GAM run on monoclinic Cs2GeSe4 in C2/m, Rb_{Cs} (site 2 of 2), site fraction 1/12 (remark: doubtful: it includes the strain energy of another functional's geometry) finished: substitution energy = 0.19 eV
r²SCAN run on monoclinic BaGa4O7 in C2/c, F_{O} (site 3 of 4), site fraction 1/14 finished: substitution energy = 1.08 eV
r2SCAN+D3(BJ)-ATM run on monoclinic Zr6N5 in C2/m, F_{N} (site 1 of 3), site fraction 1/15 (remark: doubtful: it includes the strain energy of another functional's geometry) finished: substitution energy = 0.63 eV
r²SCAN run on monoclinic Ge2ZrF8 in C2/m, O_{F} (site 3 of 3), site fraction 1/32 (remark: doubtful: it includes the strain energy of another functional's geometry) finished: substitution energy = 1.88 eV
r²SCAN run on CrRuIr6 in P4/mmm, Ni substituting for Ru, 1 in 4 (remark: doubtful) finished: substitution energy = 0.06 eV
MS-PBEl run on hexagonal La4MnOSe6 in P6_3mc, Sb_{Se} (5-fold site), site fraction 1/12 (remark: doubtful: it includes the strain energy of another functional's geometry) finished: substitution energy = 2.51 eV
HSE run on wurtz-stannite MgCu2SiS4, B_{Si}, site fraction 1/4 finished: substitution energy = 2.05 eV
r²SCAN run on monoclinic ordered Sn0.25Ge0.75 in Cm, P_{Ge} (site 4 of 12), site fraction 1/36 finished: substitution energy = 0.66 eV
BEEF-vdW run on In4Ga3AlSb8 in Cm, Sn substituting for Ga (site 2 of 3), 1 in 6 (remark: doubtful) finished: substitution energy = 0.45 eV
r2SCAN+D4 run on tetragonal AgCuAl2Te4 in I-4, P_{Te}, site fraction 1/16 finished: substitution energy = 0.81 eV
r²SCAN run on A15 V3Au in Pm-3n, Y_{Au}, site fraction 1/8 finished: substitution energy = 3.05 eV
r²SCAN run on monoclinic In4Ga2P3As3 in Pm, Zn_{Ga} (next to 1 As and 3 P), site fraction 1/4 finished: substitution energy = 0.67 eV